First-principles data

According to r2SCAN+rVV10 shifted to the HSE06 gap, Na2Bi2PaSe6 (C2/m) has a refractive index at 589 nm normal to the ab plane of 2.60, a refractive index n along [010] at λ = 589 nm of 2.95 and a refractive index along the a axis at 589 nm of 2.97.
At the r2SCAN+rVV10 level, La3AlO (Cmcm) shows a number of 2p electrons per oxygen atom in filled states of 4.7 and an occupied O 2p band center relative to the Fermi level of -5.02 eV.